{"compound": "tetragonal CsKCuBrCl6", "space_group": "I-4m2", "method": "r2SCAN+D3(BJ)", "remark": "doubtful: it includes the strain energy of another functional's geometry", "excess enthalpy over a mechanical mixture of I4/mmm Cs2CuBrCl6 and I4/mmm K2CuBrCl6 [meV atom⁻¹]": 1.844}